Simulation summary

Crystal & Space group & System & Method & Remark & Result \\
\hline
InLi3 & Fm-3m & (110)-oriented surface, film thickness 7.0 Å & DFT-PBE & - & work function φ 3.44 eV \\
SnCuAg2 & Pmn21 & - & DFT-PBEsol & - & a-axis lattice constant 4.602 Å; lattice constant b 4.994 Å; c 5.841 Å \\
AlInNSb & R3m & - & PET-MAD-S 1.6 (machine-learned potential) & - & G_Hill 25.94 GPa; modulus of elasticity (Hill average) 69.11 GPa; elastic constant C11 101.2 GPa; elastic constant C12 46.21 GPa; elastic constant C13 46.73 GPa; elastic constant C33 142.9 GPa \\
Sb & - & (11-20)-oriented film, with a thickness of about 9 Å & PW91 & doubtful & electronic density of states near the Fermi level (within about 0.2 eV) 0.198 states/eV per atom \\
Mg2CdO3 & Immm & F substituting for O (site 1 of 2), 6.67% F & DFT-PBE & - & a-axis lattice constant 3.124 Å; lattice constant b 4.543 Å; c 9.585 Å; average distance from the dopant site to its 6 nearest neighbors 2.369 Å; per-atom volume change ΔV/V_0 2.166 % \\
Sn2Ge2Te5Se3 & - & free-standing 2D crystal & DFT-PBEsol & - & computed VBM–CBM gap 0.00 eV \\
CaAg & Cmcm & neutral Ag-on-Ca antisite, 24-atom cell & DFT-PBEsol & - & average outward displacement of the defect's nearest neighbors -0.139 Å; greatest distance moved by any host atom 0.177 Å \\
ZnBaOS & Cmcm & (100)-oriented surface, film thickness 5.9 Å & optB88-vdW & doubtful: it includes the strain energy of another functional's geometry & surface energy 1.06 J m-2 \\